Computed values

Calculations on Na2LaBiS4 (P2/m) (+1% uniaxial strain along [100]) with DFT-r2SCAN yield a cell parameter a of 7.165 Å, a cell parameter along the b axis of 4.132 Å, a c of 7.144 Å, a calculated density of 4.357 g/cm3, an average distance from each atom to its closest neighbor of 2.881 Å and a minimum first-shell distance around La of 2.883 Å.
Calculations on RbHgScF6 (P312) (-1.2% uniaxial strain along [11-20]) with DFT-r2SCAN yield a cell parameter a of 5.922 Å, a calculated density of 4.276 g/cm3, an average distance from each atom to its closest neighbor of 2.146 Å, a minimum first-shell distance around Rb of 2.831 Å, a maximum distance from Rb to its first-shell neighbors of 2.842 Å and a mean transverse strain ε_trans of 0.571 %.